With r2SCAN, we obtain for tetragonal Cu2MnSrBaAs2O2 (I4mm, No. 107) an electric field gradient Vzz at Cu of -1.07 ×10²¹ V/m², a quadrupole asymmetry parameter for copper of 0.95, a magnitude of the Cu quadrupole coupling constant of 5.70 MHz, a Cu NQR frequency ν_NQR (highest line) of 3.25 MHz, an electric field gradient Vzz at O of 7.06 ×10²¹ V/m² and a quadrupole asymmetry parameter for oxygen of 0.54.
With r2SCAN, we obtain for tetragonal Bi2YO4Cl (P4/mmm, No. 123) an electric field gradient Vzz at Y of -2.38 ×10²¹ V/m², a quadrupole asymmetry parameter for yttrium of 0.00, an electric field gradient Vzz at Bi of -25.7 ×10²¹ V/m², a quadrupole asymmetry parameter for bismuth of 0.00, a magnitude of the Bi quadrupole coupling constant of 262 MHz and a Bi NQR frequency ν_NQR (highest line) of 43.7 MHz.
With r2SCAN+rVV10, we obtain for rhombohedral Ga2LiCsI8 (R-3, No. 148) an electric field gradient Vzz at Cs of 0.44 ×10²¹ V/m², a quadrupole asymmetry parameter for cesium of 0.00, a magnitude of the Cs quadrupole coupling constant of 0.036 MHz, a Cs NQR frequency ν_NQR (highest line) of 0.008 MHz, an electric field gradient Vzz at Li of -0.007 ×10²¹ V/m² and a quadrupole asymmetry parameter for lithium of 0.00.
Calculations on hexagonal ZnPdBa (P63/mmc, No. 194) with r2SCAN yield an electric field gradient Vzz at Ba of -7.18 ×10²¹ V/m², a quadrupole asymmetry parameter for barium of 0.00, a magnitude of the Ba quadrupole coupling constant of 41.0 MHz, a Ba NQR frequency ν_NQR (highest line) of 20.5 MHz, an electric field gradient Vzz at Pd of 6.29 ×10²¹ V/m² and a quadrupole asymmetry parameter for palladium of 0.00.